First-principles data

rhenium-doped 2H-MoS2 (P63/mmc) at a doping concentration of 2.3×10²¹ cm⁻³ (12.5% of Mo sites), non-SOC calculation, bulk layered phase, ordered array of charge-neutral dopants, undoped lattice constants from r2SCAN+rVV10 / r²SCAN on r²SCAN+rVV10 geometries (remark: not checked against measurements) / calculated undoped band-gap energy Eg0: 1.030 eV
W in place of one Si atom in the top plane of the Si-terminated ZrSi2(021) surface, axes c < a < b / BEEF-vdW on rescaled rev-vdW-DF2 geometries (remark: the same calculation in rev-vdW-DF2 missed its lab check on pure metals) / E_sub (W replacing Si, solid W and Si as references): 3.38 eV / energy of the impurity at this site relative to the same kind of site 5.6 Å deep (negative means more stable here): 0.91 eV
unsupported 8-cation-layer (101) slab cleaved from ferroelectric o-HfO2 (Pca21), ε_biaxial = +1.5%, bare slab, polar axis ∥ [001] / LDA on r²SCAN+rVV10 geometries (remark: not checked against measurements) / ΔE_bulk of the parent crystal at the same strain vs. the strain-free m-phase (P21/c): 83.8 meV per cation
isolated neutral Mn–Re atom pair, lowest-lying state found, measured from the free-atom dissociation limit / scalar-relativistic Hartree-Fock (remark: not checked against measurements) / interaction energy at a separation of 0.3 Å: 10314.8 eV / interaction energy at a separation of 0.35 Å: 6853.3 eV / interaction energy at a separation of 0.4 Å: 4645.6 eV / interaction energy at a separation of 0.45 Å: 3236.1 eV / interaction energy at a separation of 0.5 Å: 2319.1 eV / interaction energy at a separation of 0.6 Å: 1258.7 eV